Computed values

formula & symmetry & system & theory & remark & result \\
\hline
D019 WCo$_3$ & P6$_3$/mmc & - & r²SCAN & - & first-neighbor distance r(Co–Co) 2.48 Å; nearest-neighbour bond length d(W–Co) 2.54 Å \\
rhombohedral Pt$_2$BrCl & R3m & - & r2SCAN+rVV10 & - & average Bader volume of Pt 17.1 Å³; average Bader volume of Br 25.9 Å³; average Bader volume of Cl 22.9 Å³ \\
In4SnS7 & Pc & - & r2SCAN+rVV10 shifted to the HSE06 gap & - & refractive index n (λ → ∞) 2.38; high-frequency dielectric constant ε$_∞$ 5.64; refractive index at 589 nm 2.54; long-wavelength birefringence 0.062; birefringence (λ = 589 nm) 0.087; photon energy at which the direct absorption coefficient reaches 1 μm⁻¹ 2.88 eV \\
tetragonal Mg$_5$ZnIn & P4/mmm & - & r²SCAN & - & imaginary dielectric function ε$_2$ (interband only) at 3 eV 6.3; imaginary dielectric function ε$_2$ (interband only) at 5 eV 1.1 \\
tetragonal LaNbRu & P4/nmm & - & r²SCAN & - & n(Ru 4d) per atom summed over filled states 7.3; normalized first moment of the occupied Ru 4d projected density of states about E$_F$ -2.55 eV \\
orthorhombic HfCuAl & Imm2 & - & r²SCAN & - & imaginary dielectric function ε$_2$ (interband only) at 3 eV 11; imaginary dielectric function ε$_2$ (interband only) at 5 eV 12 \\
orthorhombic CaAg$_3$F$_6$ & Cmmm & - & r²SCAN & - & band gap pressure coefficient -10.9 meV/GPa; theoretical band gap volume deformation potential 0.71 eV; theoretical dE_g^dir/d ln V 0.63 eV; normalized volume derivative of the magnetic moment, (V/M)(dM/dV) 0.68; hydrostatic bulk modulus 65.1 GPa \\
tetragonal Sc$_3$Ru$_2$Ag & P4/mmm & 99Ru Mössbauer spectroscopy & r²SCAN & - & Ru isomer shift relative to Ru metal -0.08 mm/s; signed quadrupole coupling constant (QCC) of Ru 0.31 mm/s; principal EFG component V$_{zz}$ at the Ru site 4.00 ×10²¹ V/m²; asymmetry parameter of the electric field gradient at Ru 0.00 \\
tetragonal La$_2$MnNi$_4$Ge$_3$ & P$\bar{4}$m2 & - & r²SCAN & - & magnitude of the Mn quadrupole coupling constant 32.7 MHz; highest NQR transition frequency for Mn 9.81 MHz \\
TiVH4 & P4/mmm & - & r²SCAN & - & lightness in the CIE L*a*b* color space 77; CIE a* -1; CIELAB b* 6; CIELAB chroma 6 \\
La5Sn3 & P63/mcm & - & r²SCAN & metallic, and in good metals electrons carry most of the heat & bulk-to-shear modulus ratio 1.84; speed of longitudinal sound waves 3.64 km/s; transverse speed of sound 2.05 km/s; average sound velocity 2.28 km/s; Debye temperature (Θ$_D$) 208 K; amorphous limit of the lattice thermal conductivity 0.40 W m-1 K-1 \\
monoclinic SnW(PO$_4$)$_2$ & C2/m & - & r2SCAN+U & - & mean local plus induced spin moment per W atom 2 μB \\
monoclinic C$_{12}$H$_{12}$CuN$_{10}$O$_2$ & P2$_1$/c & - & r2SCAN+rVV10 & - & average Bader volume of Cu 9.7 Å³; average Bader volume of C 9.8 Å³; average Bader volume of O 18.4 Å³; average Bader volume of N 12.7 Å³; average Bader volume of H 4.7 Å³ \\
tetragonal Zr$_5$Fe$_2$Pt & I4/mcm & - & r²SCAN & - & g(E$_F$) 1.04 per eV per atom \\
rhombohedral Sr$_2$RhIr$_3$ & R$\bar{3}$m & - & r²SCAN & metallic, and in good metals electrons carry most of the heat & bulk-to-shear modulus ratio 2.61; speed of longitudinal sound waves 4.25 km/s; transverse speed of sound 2.14 km/s; average sound velocity 2.40 km/s; Debye temperature (Θ$_D$) 268 K; amorphous limit of the lattice thermal conductivity 0.67 W m-1 K-1 \\
monoclinic Cs$_2$Cd$_3$Cl$_8$ & C2/m & - & r2SCAN+rVV10 & - & n(Cs 5p) per atom summed over filled states 6.0; band center ε_5p − E$_{VBM}$ of occupied Cs states -6.03 eV; n(Cd 4d) per atom summed over filled states 10; band center ε_4d − E$_{VBM}$ of occupied Cd states -6.32 eV; n(Cl 3p) per atom summed over filled states 5.7; band center ε_3p − E$_{VBM}$ of occupied Cl states -1.15 eV \\
Yb3AgO6 & P-1 & - & r²SCAN & - & CBM effective mass 35.00 mₑ \\
triclinic C$_8$H$_{20}$AgBiI$_5$N & P$\bar{1}$ & - & r2SCAN shifted to the HSE06 gap + spin-orbit coupling & - & refractive index n (λ → ∞) 2.08; high-frequency dielectric constant ε$_∞$ 4.33; refractive index at 589 nm 2.31; long-wavelength birefringence 0.055; birefringence (λ = 589 nm) 0.140; photon energy at which the direct absorption coefficient reaches 1 μm⁻¹ 2.54 eV \\
triclinic C$_{14}$H$_{12}$BNO$_8$ & P$\bar{1}$ & - & r2SCAN+rVV10 & - & electron density-of-states effective mass 5.8 mₑ; effective DOS N$_c$ (T = 300 K) 3.5e+20 cm^-3; energy difference between the first and second conduction bands 0.04 eV; effective hole mass 33 mₑ; DOS effective mass m*$_{DOS}$ (holes) 12 mₑ; N$_V$ (300 K) 1.1e+21 cm^-3 \\
cubic ZrPtGe & F$\bar{4}$3m & - & r2SCAN shifted to the HSE06 gap & - & direct optical absorption coefficient α at λ = 589 nm 0.00 per μm; maximum theoretical PV efficiency for a 0.5-micrometer-thick absorber (direct absorption only) 7.5 % \\
triclinic Rb$_2$PaNp$_3$O$_{12}$ & P$\bar{1}$ & - & r2SCAN+U & - & n(Np 6d) per atom summed over filled states 1.6; band center ε_6d − E$_{VBM}$ of occupied Np states -3.72 eV; n(Np 5f) per atom summed over filled states 3.6; band center ε_5f − E$_{VBM}$ of occupied Np states -1.80 eV; n(O 2p) per atom summed over filled states 4.5; band center ε_2p − E$_{VBM}$ of occupied O states -2.68 eV \\
orthorhombic Ta$_3$Ru$_4$Sn & Pmmm & - & r²SCAN & - & imaginary dielectric function ε$_2$ (interband only) at 3 eV 26; imaginary dielectric function ε$_2$ (interband only) at 5 eV 14 \\
cubic Ta$_6$PtSn & Pm$\bar{3}$ & - & r²SCAN & - & first-neighbor distance r(Ta–Ta) 2.58 Å; nearest-neighbour bond length d(Ta–Pt) 2.91 Å; nearest-neighbour bond length d(Ta–Sn) 2.93 Å \\
Cs2Li2ThTe4 & C2/m & - & r2SCAN+rVV10 shifted to the HSE06 gap & - & refractive index (589 nm, 6° from c) 2.56; refractive index (589 nm, nearly ⊥ bc plane) 2.66; index of refraction for b-polarized light (589 nm) 2.75 \\